HSE06-D3(BJ)//r2SCAN+rVV10 predicts that the etch step (*O)2ZrF2 + HF(g) → (*O)ZrF3···*OH (HF adding across the Zr-O back bond; once the site has reacted with 1 HF; Zr in place of the reacting Si atom; the site also has a dative bond to *OH) on hydroxylated (101) surface of α-cristobalite SiO2 with 4.9 single silanol groups nm⁻² (1.63 nm² slab cell) (remark: not checked against measurements) has an adsorption energy before reaction (negative if bound) of -0.55 eV, a reaction energy (from the separated reactants to the product) of -0.64 eV and a reaction energy (from the separated reactants to the product, at the best site found) of -0.73 eV. HSE06-D3(BJ)//r2SCAN+rVV10 predicts that the reaction P(SiH3)3(g) → P(SiH3)2* + SiH3* (dissociative adsorption; the two halves go to the two atoms of one dimer) at whichever two nearby dimer atoms give the lowest path (bare Si and bare Si) on bare Si(001)-2×1 surface (in-plane supercell area 2.36 nm²) (remark: not checked against measurements) has an adsorption energy before reaction (negative if bound) of -2.12 eV, a reaction energy (from the separated reactants to the product) of -3.02 eV and a reaction energy (from the separated reactants to the product, at the best site found) of -3.22 eV. RPBE//r2SCAN+rVV10 predicts that the reaction SiH2Cl2(g) → SiH2Cl* + Cl* (dissociative adsorption) at the two atoms of one dimer (bare Ge and bare Ge) on 2×1-reconstructed Ge(001), otherwise Cl-terminated (in-plane supercell area 2.56 nm²) (remark: not checked against measurements) has an adsorption energy before reaction (negative if bound) of 0.05 eV and a reaction energy (from the separated reactants to the product) of -0.30 eV. HSE06-D3(BJ)//r2SCAN+rVV10 with a ωB97M-V cluster correction predicts that the etch step (*Ge)2(*SiH)GeH + CH3(g) → (*Ge)2(*SiH)Ge• + CH4(g) (CH3• taking H) on Si0.5Ge0.5(100) (2×1) reconstruction with one H on each atom of the dimers (1.22 nm² slab cell) (remark: not checked against measurements; one random arrangement of the alloy) has an adsorption energy before reaction (negative if bound) of -0.10 eV, a reaction energy (from the separated reactants to the separated products) of -1.61 eV, a reaction energy (from the separated reactants to the adsorbed products, before desorption) of -1.77 eV and a desorption energy of the gaseous product of 0.16 eV.